{"formula": "gaseous TaH3⁺", "case": "cation of: tantalum trihydride", "xc": "ωB97M-V//ωB97X-D3(BJ)", "ground-state spin multiplicity": 2}